Computed values

H jump along Si(0)-Si(2+)-O in model A of the SiO2/Si(001) interface (entry 20, Si-Si distance 2.36 Å, Si-O-Si angle 139°) with a net charge of +1 | HSE06 (VASP, on relaxed structures, cutoff ev: 550, fock grid: Normal, force limit: 0.02, mesh: 3) | migration barrier Em: 0.97 eV
S diffusion step along Si³⁺-O-Si⁴⁺ linkage no. 12 (θ(Si-O-Si) = 136°) at the model C (110) Si/SiO2 interface | r2SCAN (CP2K, relaxed, cutoff ry: 1200, force limit: 0.025) | migration barrier Em: 0.87 eV
N migration along the Si⁰-Si¹⁺-O pathway at the Si(111)/SiO2 interface (model B, entry 33: Si-Si bond length 2.39 Å, Si-O-Si bond angle 136°) | HSE06 (VASP, on a learned potential's structure) | migration barrier Em: 4.46 eV
Si¹⁺–O–Si³⁺ pathway for silicon migration (across 29, Si–O–Si angle of 144°) in model C of the interface between (110) silicon and SiO2 at +3.2% strain | HSE06 (VASP, on relaxed structures, arrangements: 3, test path: True) | migration barrier Em: 2.23 eV
Si(0)-Si(+3)-O diffusion step of Ga at the (110)-oriented Si/SiO2 interface (structural model A, entry no. 34, 2.42 Å Si-Si bond, 143° Si-O-Si angle) | r2SCAN (VASP, on a learned potential's structure, mesh: 2) | migration barrier Em: 1.70 eV
B diffusion jump across site 25 along the 153° Si3+–O–Si4+ linkage in Si(001)/SiO2 interface model B with a net charge of +1 | HSE06 (CP2K, on a learned potential's structure) | migration barrier Em: 2.49 eV
elementary Si diffusion step via N-O-Si(4+) in Si(110)/SiO2 interface structure A with -0.1% applied strain (substitutional N at the Si(3+) position, crossing 1, 125° Si-O-Si angle) | HSE06 (VASP, on relaxed structures, mesh: 3) | migration barrier Em: 4.09 eV
Si(I)–Si(II)–O migration path of As at the Si(001)–SiO2 boundary (thick rough structure A, entry 16, Si–Si = 2.37 Å, Si–O–Si = 136°) | r2SCAN (VASP, relaxed, force limit: 0.02, mesh: 3, spin orbit: False) | migration barrier Em: 1.83 eV